Calculated properties

ScGeSb3Te7 (P3m1), Zn substituting for Sb (site 3 of 3), 1 in 9
functional: B1WC
computed widest band gap in the vicinity of the Fermi level: 0.702 eV
computed occupied-unoccupied gap: 0.000 eV

triclinic Cu1 La8 Sn2 (#2), (010) slab, 19.3 Å thick
functional: HSE03
electron work function: 3.16 eV

rhombohedral Bi1 Cs1 S1 Te1 (#160), neutral Cs vacancy (VCs), 28-atom supercell, referenced to the pure elements
functional: DFT-PBEsol
defect formation enthalpy ΔH_f: 2.87 eV

TiMo2Si2C5 (R3m), neutral Si vacancy (site 1 of 2), 40-atom cell
functional: DFT-PBEsol
density of states within about 0.4 eV of the Fermi energy: 0.383 states/eV per atom

tetragonal Al1 Ga3 P4 (#121)
functional: WC
computed widest band gap in the vicinity of the Fermi level: 1.498 eV
computed occupied-unoccupied gap: 1.498 eV

SrCa2N2 (P-3m1)
functional: DFT-PBEsol
remark: without LO-TO splitting
highest Γ-point phonon frequency: 396 cm-1

monoclinic Al2 C3 Nb2 (#12)
functional: DFT (r2SCAN)
computed band gap: 0.00 eV

rhombohedral Ba4 Br1 H1 N2 (#166), (11-20) slab, 6.0 Å thick
functional: HISS
CBM depth below vacuum: 1.22 eV

hexagonal Fe1 Sb1 Zr1 (#186), (11-20) slab, 8.6 Å thick
functional: MACE-MPA-0 (machine-learned potential)
E_surf: 1.33 J/m^2

rhombohedral Cu1 Ir1 Sr1 Zn1 (#160)
functional: DFT-PBEsol
cell volume per atom: 20.7 Å³/atom

orthorhombic Cd1 Mg1 O2 (#59)
functional: hybrid DFT (HSE06)
unit cell dimension a: 3.122 Å
length of lattice vector b: 4.496 Å
c: 6.405 Å

Y4RhNi (C2/c), (001) surface, 10.1 Å film
functional: DFT (r2SCAN)
electron work function: 2.94 eV